Crystal; Space group; System; Functional; Remark; Result
Ta4Ir5; I4/mmm; -; GGA-PBEsol; -; ΔHf -0.57 eV per atom
HfZrAl4; F-43m; neutral Hf vacancy, 24-atom cell, from the pure elements; r²SCAN; -; E_f 2.79 eV
MoRu2Co; #187; (11-20) slab, slab thickness = 6.7 Å; r2SCAN+rVV10; -; surface energy 2.92 J/m²
InGa4AsSb4; #44; (100) slab, slab thickness = 8.7 Å; GGA-PBEsol; -; EA 4.01 eV
Si2GeSn; Pmm2; neutral Sn vacancy (next to 2 Ge and 2 Sn), 32-atom cell, from the pure elements; vdW-DF3-opt2; doubtful: it includes the strain energy of another functional's geometry; E_f 0.06 eV
In3AlAs2Sb2; #160; Ge incorporated on the In sublattice (next to 1 As and 3 Sb), site fraction 1/12; r²SCAN; doubtful; energy of substitution 1.00 eV
MnCo3Ga4; #123; (110) slab, slab thickness = 3.9 Å; r²SCAN; -; "density of states within about 0.2 eV of the Fermi energy 0.463 states/eV per atom; spin polarization near the Fermi level -41.72 %; maximum local spin moment 4.137 Bohr magnetons"
TiCuGeSi; #129; -; GGA-PBEsol; -; density of states within about 0.4 eV of the Fermi energy 0.454 states/eV per atom